{"formula": "SnSb2Se3S", "sg": "Pnma", "xc": "r2SCAN+rVV10", "ΔE_f [eV/atom]": -0.33}
{"formula": "YbNi3", "sg": "R-3m", "xc": "r2SCAN", "remark": "the magnetic order is undecided", "maximum local magnetic moment [μB]": 0.46, "magnetisation μ_0M [T]": 0.28, "modulus of the electron spin polarization P(E_F) [%]": 73, "E(lowest non-FM order) − E(FM) [meV per magnetic atom]": -2, "measured": "saturation moment per atom 0.5 μB"}
{"formula": "Nb2S3", "sg": "Pnnm", "xc": "r2SCAN+rVV10", "volume [Å³ per atom]": 18.1}
{"formula": "Fe2ScVO6", "sg": "R3", "case": "start: HSE06", "xc": "spin-polarised G0W0@HSE06 (with PBEsol+U's spin-orbit coupling added)", "HSE06+G0W0 band gap with spin-orbit coupling [eV]": 2.22, "CBM spin splitting (G0W0+SOC, HSE06 starting point) [eV]": 1.89, "E(lowest empty d) − E_CBM (G₀W₀/HSE06 + SOC) [eV]": 0.00}
{"formula": "Sr5ZnP4", "sg": "Cmcm", "case": "treated as non-magnetic", "xc": "r2SCAN", "ΔE_f [eV/atom]": -1.17}
{"formula": "La2Tc2O7", "sg": "Fd-3m", "xc": "r2SCAN", "density [g/cm³]": 6.62, "energy relative to competing phases [meV atom⁻¹]": -28, "energy of cohesion [eV/atom]": 6.34}
{"formula": "Sn2Nb2O5", "sg": "P21/c", "xc": "r2SCAN+rVV10", "density [g/cm³]": 6.06, "energy relative to competing phases [meV atom⁻¹]": 71, "energy of cohesion [eV/atom]": 6.07, "total density of states (TDOS) at E_F [per eV per atom]": 0.11}
{"formula": "rock-salt BaTe", "sg": "Fm-3m", "xc": "r2SCAN+rVV10", "calculated electronic band gap [eV]": 1.91}